r²SCAN + T-matrix and Boltzmann transport predicts that silicon replacing indium (SiIn) in ZnInGaO4 (indium gallium zinc oxide) [R3m] (orientationally averaged, ordered configuration, 1×10²⁰ cm⁻³ defects in the +1 charge state, without scattering by free carriers) (remark: this method missed its lab check on dopants that give free carriers; the defect's scattering is probably a little low; the real, disordered material conducts heat much less well; probably a little high, from the phonon mesh) has a relative reduction in κph (300 K) of 12 % and a defect contribution to the thermal resistivity at room temperature of 5.4 m K/kW.
transition-state theory on rev-vdW-DF2//r²SCAN+rVV10 gives the reaction Hf(MeCp)2Me(OMe) → C14H19HfO* + H* (by C-H scission; Hf(MeCp)2Me(OMe) = methoxo(methyl)bis(methylcyclopentadienyl)hafnium) at a full inhibitor layer of pyridine (bound by pyridine → pyridine*; 2.5 per nm²), less one molecule per cell, on clean (0001) facet of Ru (10 Pa gas pressure, 1.57 nm² cell) (remark: not checked against measurements; an unconfirmed saddle; assumes that the H is carried off; with estimated vibrations) a log10(r_net / s⁻¹) per site at 150 °C, competing reactions neglected of 4.1, a log10(r_net / s⁻¹) per site at 250 °C, competing reactions neglected of 4.1 and a log10(r_net / s⁻¹) per site at 350 °C, competing reactions neglected of 3.8.
r²SCAN+rVV10 predicts that the etch step (*O)3Si(CH3) + HF(g) + HF(g) → (*O)2SiF(CH3) + *OH + HF(g) (HF breaking the Si-O back bond, with a second HF as the proton's relay) on amorphous SiO2 functionalized with Si-CH3 at 4.1 groups per nm² (Si site with initial Si-O bond lengths of 1.62, 1.64 and 1.67 Å and Si-C of 1.85 Å, cleavage of the 1.62 Å bond, 1.45 nm² surface cell) (remark: not checked against measurements; may include the release of crowding strain; one patch of a glass that a learned potential made; one site of one small amorphous model) has an energy of reaction for infinitely separated reactants and products of -0.20 eV and a reaction energy ΔEr (free reactants to adsorbed products, desorption excluded) of -0.60 eV.
rev-vdW-DF2//r²SCAN+rVV10 predicts that SiH3Cl adsorbed on amorphous Si3N4, surface groups: 4.3 NH2/nm² + 4.3 NH/nm² (1.16 nm² periodic slab model) (remark: not checked against measurements; one patch of a glass that a learned potential made; the slab has a lower form) has a non-dissociative adsorption energy (negative if bound) of -0.80 eV.